La3Fe7B2 (lanthanum iron boride) (R-3m, rhombohedral) by r2SCAN → worst-axis resistivity scaling figure of merit ρ0 × λ 36.5 ×10⁻¹⁶ Ω m²
La2CoB10 (lanthanum cobalt boride) (Pbam, orthorhombic) by r2SCAN → worst-axis resistivity scaling figure of merit ρ0 × λ 33.2 ×10⁻¹⁶ Ω m²